compound  system  method  remark  result
reaction Rh(EtCp)(cod)* → Rh(cyclo[C(CHCH3)CHCHCHCH])(cod)* + H* on Rh(111) precovered with 5.7 CO per nm²  1.57 nm² cell, cod: 1,5-cyclooctadiene  harmonic transition-state theory on optB88-vdW//rev-vdW-DF2  the same calculation in rev-vdW-DF2 missed its lab check on clean surfaces' barriers; may be too fast, as any rise to the separated fragments isn't counted  base-10 logarithm of the forward reaction rate constant in s⁻¹ at 200 °C 8.9; base-10 logarithm of the forward reaction rate constant in s⁻¹ at 300 °C 9.6; base-10 logarithm of the forward reaction rate constant in s⁻¹ at 400 °C 10.1
splitting of surface-bound NH$_3$ into surface-bound NH$_2$ and one hydrogen adatom on ruthenium (0001) precovered with methylcyclopentadienyl at an areal density of 1.9 nm⁻²  A = 1.59 nm²  harmonic transition-state theory on RPBE//rev-vdW-DF2  -  base-10 logarithm of the forward reaction rate constant in s⁻¹ at 200 °C 2.8; base-10 logarithm of the forward reaction rate constant in s⁻¹ at 300 °C 4.5; base-10 logarithm of the forward reaction rate constant in s⁻¹ at 400 °C 5.8; log10 k$_b$ (s⁻¹ per site, unit coverages) at 300 °C 3.2
the reaction Ir(acac)3* + O* → Ir(CH3C(O)CHC(CH2)O)(acac)2* + OH* on Ir(100)  acac: acetylacetonate  harmonic transition-state theory on RPBE//rev-vdW-DF2  the barrier may be too low, as DFT didn't follow the whole path  log10 of the forward rate coefficient in s⁻¹ per surface site at 200 °C, for unit coverages of the reactants 3.9; log10 of the forward rate coefficient in s⁻¹ per surface site at 300 °C, for unit coverages of the reactants 5.4; log10 of the forward rate coefficient in s⁻¹ per surface site at 400 °C, for unit coverages of the reactants 6.4; log10 k$_b$ (s⁻¹ per site, unit coverages) at 300 °C 4.0